Simulation summary

Na2CaOF2 (space group P4/mmm), biaxial ε_∥ = +1%, (001) plane by DFT (PBEsol) → static k value 6.2
YInN2 (space group R-3m), under an applied pressure of 4.5 GPa by DFT (PBEsol) → static k value 32.8
AcCl3 (actinium(III) chloride) (space group P63/m), with the lattice vectors of AcBr3 by DFT (PBEsol) → static k value 10.2
CuAu-I GaAlAs2, uniaxially strained by +2% along [001] by DFT-LDA (remark: doubtful) → static k value 13.5
SnPt2S6 (space group P-31m), biaxial ε_∥ = -1%, (0001) plane by PBE+D3(BJ) (remark: doubtful) → static k value 14.0
ZnTe (space group F-43m), +2% biaxial strain in the (001) plane by DFT (PBEsol) (remark: doubtful) → static k value 11.7; vs measured: unstrained ZnTe (F-43m): static permittivity = 9.7
ScGaAl2N4 (space group P-42m) by DFT (PBEsol) → static k value 10.4
Cs2FCl (space group R-3m), +1.2% biaxial strain in the (0001) plane by DFT (PBEsol) → static k value 8.6
K3ClI2 (space group P-3m1), biaxial ε_∥ = +1.2%, (11-20) plane by r2SCAN meta-GGA → static k value 5.3
LuScO2I2 (space group P4mm), with the lattice vectors of LuScO2Br2 by PBE+D3(BJ) → static k value 14.3
BaZnF4 (barium zinc fluoride) (space group Cmc21), uniaxial strain ∥ [100]: +1%, transverse dimensions constant by DFT (PBEsol) → static k value 14.2
AlNO4 (space group P3121) by DFT (PBEsol) → static k value 7.9